DFT results

Within HSE06, Ca₂InMoO₆ [C2/m, no. 12] is found to have a theoretical E_g of 1.65 eV.

Within r2SCAN shifted to the HSE06 gap, O₂Re [Pbcn, no. 60] is found to have a refractive index in the long-wavelength limit of 4.08, an electronic contribution to the dielectric constant of 16.7, a RI at 589 nm of 2.61, a long-wavelength birefringence of 0.780, a 589 nm birefringence of 1.087 and an absorption threshold for vertical transitions at α = 1 μm⁻¹ of 1.50 eV.

O₁₂SbTm₆ [R-3, no. 148] was studied in r²SCAN, where its first-neighbor distance r(Sb–O) equals 2.00 Å and its first-neighbor distance r(Tm–O) equals 2.16 Å.

LiTlO [R-3m] was studied in r2SCAN+rVV10, where its valence-band separation E_v1 − E_v2 equals 0.51 eV.

Pb3Po2Br2 [C2/m] was studied in HSE06, where its theoretical smallest valence-to-conduction band separation at the same k-point equals 1.21 eV, its theoretical band gap including spin-orbit coupling equals 0.07 eV and its theoretical min. direct gap (incl. SOC) equals 0.16 eV.

CoScZr₂ [Pnma, no. 62] was studied in r²SCAN, where its L* equals 80, its CIE a* equals -2, its CIELAB b* equals 4 and its C* value in CIELAB color space equals 4.

CaGe₂Pd₄Sr [P-6m2, no. 187] was studied in r²SCAN, where its mean atoms-in-molecules (AIM) charge on Sr equals 1.41 e, its mean atoms-in-molecules (AIM) charge on Ca equals 1.44 e, its mean atoms-in-molecules (AIM) charge on Pd equals -0.68 e and its mean atoms-in-molecules (AIM) charge on Ge equals -0.06 e.

Within r2SCAN+rVV10, AsPo₃Si [R-3, no. 148] is found to have a Po 6p-band center vs. E_F (occupied states) of -2.90 eV.

La2Rh4Bi3Sb [P-4m2] was studied in r²SCAN, where its average QTAIM atomic volume of La equals 23.6 Å^3, its average QTAIM atomic volume of Rh equals 21.8 Å^3, its average QTAIM atomic volume of Bi equals 24.7 Å^3 and its average QTAIM atomic volume of Sb equals 23.3 Å^3.

Cs3Pu3SbS8 [R-3m] was studied in r2SCAN+rVV10, where its Sb 5s-band center vs. E_F (occupied states) equals -7.94 eV, its Sb 5p PDOS per atom integrated over occupied states equals 2.2, its S 3p PDOS per atom integrated over occupied states equals 4.7 and its S 3p-band center vs. E_F (occupied states) equals -2.81 eV.

MnTi₂Zr [Immm, no. 71] was studied in r²SCAN, where its Zr 4d partial density of states at the Fermi level per eV per Zr atom equals 0.37, its Ti 3d partial density of states at the Fermi level per eV per Ti atom equals 0.72 and its Mn 3d partial density of states at the Fermi level per eV per Mn atom equals 0.29.

Within r²SCAN, Au₂In₂Pd₃ [C2/m, no. 12] is found to have an avg. Im ε_inter for λ from 800 to 2500 nm of 18.

Bi₂Se₄Sn [R-3m, no. 166] was studied in r2SCAN + SOC, where its r2SCAN gap with SOC equals 0.10 eV.

Hg₂Se₂U [C2/m, no. 12] was studied in r2SCAN+rVV10, where its average volume per atom equals 28.3 Å^3/atom.

NH4BAsO4F [Cc] was studied in r2SCAN+rVV10, where its mean atoms-in-molecules (AIM) charge on N equals -1.16 e, its mean atoms-in-molecules (AIM) charge on H equals 0.50 e, its mean atoms-in-molecules (AIM) charge on B equals 2.46 e, its mean atoms-in-molecules (AIM) charge on As equals 2.86 e, its mean atoms-in-molecules (AIM) charge on O equals -1.33 e and its mean atoms-in-molecules (AIM) charge on F equals -0.86 e.

Within r²SCAN, CuLa₂Pt₄Si₃ [P-4m2, no. 115] is found to have a formation energy per atom of -1.08 eV per atom.

NaTl(SO4)2 [C2/m] was studied in r²SCAN, where its formation energy per atom equals -1.47 eV per atom.

Within r²SCAN, Ca₂Ni₃RhSn₄ [P-4m2, no. 115] is found to have a DOS at E_F of 0.48 per eV per atom.

Se₆TaTl₅ [C2/m, no. 12] was studied in r2SCAN+rVV10, where its avg. Im ε_inter for λ from 800 to 2500 nm equals 12.

Gd₃O₁₂Y₅ [P1, no. 1] was studied in r2SCAN shifted to the HSE06 gap, where its refractive index in the long-wavelength limit equals 1.91, its electronic contribution to the dielectric constant equals 3.65, its RI at 589 nm equals 1.94, its long-wavelength birefringence equals 0.000, its 589 nm birefringence equals 0.000 and its Abbe number equals 43.

Within r²SCAN, Ga₁₁Mn₄ [P-1, no. 2] is found to have a C11 of 149 GPa, a C12 of 30.5 GPa, a C13 of 47.7 GPa, a C22 of 135 GPa, a C23 of 52.9 GPa and a C33 of 112 GPa.

Within r²SCAN, Am₃CmZr₄O₁₄ [R-3m, no. 166] is found to have a valence-band hole effective mass within the ab plane of 3.2 m_0.

Ca₂O₆SbY [R-3, no. 148] was studied in r²SCAN, where its shear modulus equals 77.0 GPa, its Young's modulus E equals 196 GPa, its Poisson's ratio σ equals 0.27, its D_calc equals 4.80 g/cc, its bulk modulus of elasticity equals 140 GPa and its universal anisotropic index equals 0.27.

Within r²SCAN, CaMgAg2 [P4/mmm] is found to have a reflectance (λ = 450 nm) of 77 %, a reflectance (λ = 550 nm) of 79 %, a reflectance (λ = 633 nm) of 78 % and a reflectance (λ = 650 nm) of 77 %.